DFT results

Q: What does ωB97X-D3(BJ) give for gaseous Ir(NMe2) (name: (dimethylamido)iridium)?
A: The Hirshfeld charge on the Ir atom is 0.00 e, the Hirshfeld charge on the dimethylamido ligand is 0.00 e, the Hirshfeld spin population on the Ir atom is 1.65 and the Hirshfeld spin population on the dimethylamido ligand is 0.35.

Task: estimate the RPBE on rescaled PBEsol geometries result for the Mo impurity on the (111) surface of Cu (copper) [Fm-3m, cubic] (unreconstructed stepped (332) slab, type-B close-packed step edge with a triangular microfacet, terraces 11.7 Å across, 7.6 Å of step per Mo atom) (remark: not checked against measurements; relaxed with another moment than this method's).
Answer: binding energy to the step (from its best terrace site to its best step site, positive if it gathers at steps) 0.35 eV, change in the step energy per length (on moving the Mo from the terrace to the step) -44 meV/Å, log10 of the ratio of its best step site's occupancy to its best terrace site's (dilute Boltzmann estimate at 25 °C) 5.9, log10 of the ratio of its best step site's occupancy to its best terrace site's (dilute Boltzmann estimate at 200 °C) 3.7 and log10 of the ratio of its best step site's occupancy to its best terrace site's (dilute Boltzmann estimate at 400 °C) 2.6

Task: estimate the ωB97M-V//r2SCAN+rVV10 result for the etch step (*Si)2(*SiH)Si(OH) + H2O(g) → (*Si)2Si(OH)2 + *SiH2 (H2O breaking the Si-Si dimer bond) on one-OH-one-H-per-dimer Si(100)-(2×1) with all OH on the same side of the row (1.18 nm² surface cell) (remark: not checked against measurements).
Answer: adsorption energy before reaction (negative if bound) -0.61 eV and reaction energy (from the separated reactants to the product) -1.09 eV

Q: What does r2SCAN-D4//ωB97X-D3(BJ) give for gaseous IrH2⁺ (triplet, cation of: iridium dihydride) (remark: the singlet is spin-contaminated, so the true gap is probably about twice this)?
A: The electronic energy of the singlet relative to the triplet is 0.29 eV.

Q: What does DFT (PBEsol) give for perovskite SrTiO3 with 4 Ba for Sr in 8 formula units (one quasi-random cell, (001) film clamped to the lattice of SrMoO3, space group Cc, pseudocubic axes a ≤ b, single domain at 0 K and fixed strain) (remark: the same calculation in r2SCAN+rVV10 missed its lab check; for one orientation of the dopants; seems to include a switch that may be irreversible; the cell is polar, so this may be a frozen ferroelectric's response; r2SCAN+rVV10 missed a lab check of how strain shifts anatase's soft mode; omits the quantum motion that keeps real SrTiO3 non-polar)?
A: The polarization induced by 1 MV/cm (normal to the film, in the softer sense) is 34.18 μC/cm² and the energy density stored at 1 MV/cm (normal to the film, in the softer sense) is 4.11 J/cm³.

Task: estimate the transition-state theory on CCSD(T)//PBE0-D3(BJ) result for the gas-phase reaction SiH3Me → SiH2 + CH4 (remark: not checked against measurements).
Answer: log10 of the high-pressure rate constant in s⁻¹ (200 °C) -19.3, log10 of the high-pressure rate constant in s⁻¹ (300 °C) -13.4 and log10 of the high-pressure rate constant in s⁻¹ (400 °C) -9.4

Q: What does DFT (r2SCAN) give for shandite-type Ni3Sn2S2 [R-3m, rhombohedral] (cell and coordinates from the r²SCAN meta-GGA)?
A: The product ρλ of resistivity and mean free path (constant mean free path, along a) is 16.4 ×10⁻¹⁶ Ω m², the product ρλ of resistivity and mean free path (constant mean free path, along c) is 31.8 ×10⁻¹⁶ Ω m² and the product ρλ of resistivity and mean free path (constant mean free path, from the conductivity's mean over directions) is 19.5 ×10⁻¹⁶ Ω m².

Q: What does ωB97M-V//ωB97X-D3(BJ) give for the gas-phase reaction e + FeBr(CO)4 → CO⁺ + FeBr(CO)3 + 2e (remark: not checked against measurements; a ground state's spin is unsure)?
A: The thermochemical threshold energy at 0 K is 15.11 eV.

Q: What does r2SCAN+rVV10 give for a C atom (in C9H17N2O3Zr; bonded to H, O and 2 C; one of 2 alike) of the adsorbed product of the step O-Zr(C5H5)(NMe2)2* + O3 → O-Zr(NMe2)2(C5H5O3)* (earlier: ZrCp(NMe2)3 binds at O-H and loses NMe2 as HNMe2) on ZrO2(-111) (monoclinic, hydroxylated, bridging OH at 4.5 nm⁻²) (θ = 0.75 nm⁻²) (remark: the product may have lower forms)?
A: The bond length C-H is 1.09 Å, the bond length C-O is 1.44 Å, the shortest bond length C-C is 1.51 Å, the longest bond length C-C is 1.57 Å and the height above the adsorbate-free surface's top heavy atom is 3.0 Å.

Q: What does r2SCAN+rVV10 give for a single Cl adatom on bare AlN(10-10) (remark: this method missed its lab check on barriers)?
A: The hopping diffusion barrier in the second easiest direction is 1.741 eV.

Task: estimate the r2SCAN on HSE06 geometries result for an O vacancy adjacent to an O vacancy in low quartz (silica) (charge -1, spin 1/2, about C2 symmetry, nucleus: O with 2 Si at 1.61 Å, 3.67 Å from the atom with the most spin, mean of 2 alike) (remark: in a test radical the isotropic part was over 25% off the all-electron value).
Answer: isotropic ¹⁷O hyperfine coupling a -7.02 MHz and axial ¹⁷O hyperfine coupling b (A∥ = a + 2b) -0.75 MHz

Q: What does DD-r2SCAN give for N in an interstitial position adjacent to N in an interstitial position in monoclinic hafnium oxide [P21/c, monoclinic] (lowest-energy configuration for each charge state) (remark: not checked against measurements)?
A: The lowest principal value of the elastic dipole (positive if it expands the crystal) (charge 0) is 10.7 eV, the middle principal value of the elastic dipole (positive if it expands the crystal) (charge 0) is 15.5 eV and the highest principal value of the elastic dipole (positive if it expands the crystal) (charge 0) is 20.0 eV.